DFT results

Within r2SCAN+D3(BJ), ScO₂ (P1̄) is found to have a theoretical band gap of 0.00 eV.
Within GGA-PBEsol, Sc₂S₂Se (Immm) is found to have a lowest zone-centre optic mode frequency (negative when imaginary) of 69.69 cm⁻¹, an average ε_∞ of 9.225 and a zero-frequency electronic refractive index (directional average) of 3.037.
Within r²SCAN, BaZn₂Al₃ (P6/mmm) is found to have a near-Fermi-level density of states (DOS, window half-width ≈ 0.2 eV) of 0.405 states/eV per atom, a direction-averaged Drude plasma frequency of 5.949 eV, a basal-plane Drude plasma energy ħω_p of 5.862 eV, an intraband plasma frequency ω_p (E ∥ c) of 6.120 eV, a ρ_0λ averaged over transport directions of 12.67 10⁻¹⁶ Ω m² and a ρ_0λ within the basal plane of 12.65 10⁻¹⁶ Ω m².
In6WO12 (R-3) (+3% biaxial strain in the (0001) plane, other dimensions held) was studied in GGA-PBEsol, where its static k value equals 96.8.
Sn₂NbTe₂ (I4/mmm) was studied in rVV10, where its bulk modulus B equals 42 GPa.
K2AuCoO4 (Pm) was studied in GGA-PBEsol, where its G_Hill equals 16.31 GPa, its VRH-averaged elastic modulus E equals 42.47 GPa, its maximum zone-centre vibrational frequency of the computational cell equals 663.3 cm⁻¹, its maximum local spin moment equals 1.454 μ_B, its ν_VRH equals 0.302 and its longitudinal sound velocity v_l (polycrystalline) equals 3.576 km/s.
Within GGA-PBEsol, LaAg3Si (I4mm) is found to have a theoretical band gap of 0.00 eV.
ordered Na₀.₅K₀.₅Se₀.₅S₀.₅ (P3m1) was studied in PET-MAD-S 1.6 (machine-learned potential), where its lowest zone-centre optic mode frequency (negative when imaginary) equals 86.41 cm⁻¹.